crystal & theory & thermochemical threshold energy at 0 K [eV] \\
\hline
dissociative ionization of gaseous CHF2I into CHFI + F⁺ + 2 e⁻ by electron impact & PBE0-D3(BJ)//ωB97X-D3(BJ) & 22.27 \\